2D PbS (monolayer, SnS prototype), paraelectric reference structure, own optimized lattice constants
functional: DFT (PBEsol)
remark: not checked against measurements; it has no polar well
ΔE vs. the polar structure: 0.00 meV per 4-atom cell

SnS-type monolayer Sn2SeTe with Sn and Se in the upper half and Sn and Te in the lower half, paraelectric reference structure, own optimized lattice constants
functional: DFT (r2SCAN)
remark: not checked against measurements
ΔE vs. the polar structure: 74.44 meV per 4-atom cell

monolayer of SnS-type SnGeTe2 whose upper sublayer holds Ge and Te and whose lower sublayer holds Sn and Te, nonpolar reference, at the polar phase's lattice
functional: r²SCAN+rVV10
remark: not checked against measurements
ΔE vs. the polar structure: 129.24 meV per 4-atom cell

an SnS-type monolayer of SnS, at +4% strain along the armchair axis with the other axis held, in a form that is relaxed from a start with the two planes slid opposite ways, and the metals close together between the chalcogens, on the polar form's lattice
functional: DFT (LDA)
remark: not checked against measurements
ΔE vs. the polar structure: 372.32 meV per 4-atom cell

SnS-type monolayer Ge2SSe with Ge and S in the upper half and Ge and Se in the lower half, nonpolar reference, at the polar phase's lattice
functional: DFT (LDA)
remark: not checked against measurements
ΔE vs. the polar structure: 67.57 meV per 4-atom cell

2D SnTe (monolayer, SnS prototype), at -1% biaxial strain, in a form that is relaxed from a start with the two planes slid opposite ways, and the metals close together between the chalcogens, on the polar form's lattice
functional: DFT (r2SCAN)
remark: not checked against measurements
ΔE vs. the polar structure: 125.22 meV per 4-atom cell

SnS-type monolayer Si2SSe with Si and S in the upper half and Si and Se in the lower half, lowest-energy structure from a 2×2 supercell search, polar-phase lattice, space group P1
functional: r²SCAN+rVV10
remark: not checked against measurements; the gap closes away from the polar form, so it's sensitive to the k-mesh; the gap closes, so it's sensitive to the k-mesh; only roughly relaxed, and may have returned to the polar or another known form
ΔE vs. the polar structure: -359.00 meV per 4-atom cell

monolayer of SnS-type SiGeS2 whose upper sublayer holds Si and S and whose lower sublayer holds Ge and S, in a form that is relaxed from a start with the two planes slid opposite ways, and the metals close together between the chalcogens, on the polar form's lattice
functional: DFT (PBEsol)
remark: not checked against measurements; the gap closes away from the polar form, so it's sensitive to the k-mesh
ΔE vs. the polar structure: -410.51 meV per 4-atom cell

2D SnSe (monolayer, SnS prototype), at +4% strain along the armchair axis with the other axis held, in a form that is relaxed from a start with the two planes slid opposite ways, and the metals close together between the chalcogens, on the polar form's lattice
functional: DFT (r2SCAN)
remark: not checked against measurements
ΔE vs. the polar structure: 113.81 meV per 4-atom cell

monolayer of SnS-type SnGeS2 whose upper sublayer holds Ge and S and whose lower sublayer holds Sn and S, nonpolar reference, at the polar phase's lattice
functional: DFT (r2SCAN)
remark: not checked against measurements
ΔE vs. the polar structure: 663.65 meV per 4-atom cell

monolayer of SnS-type PbGeS2 whose upper sublayer holds Ge and S and whose lower sublayer holds Pb and S, zigzag polar variant, lattice held at that of the polar form
functional: DFT (r2SCAN)
remark: not checked against measurements
ΔE vs. the polar structure: 263.29 meV per 4-atom cell

monolayer SnSiSSe adopting the SnS structure, with Si and Se located above Sn and S, zigzag polar variant, lattice held at that of the polar form
functional: r²SCAN+rVV10
remark: not checked against measurements; the gap closes away from the polar form, so it's sensitive to the k-mesh
ΔE vs. the polar structure: 599.97 meV per 4-atom cell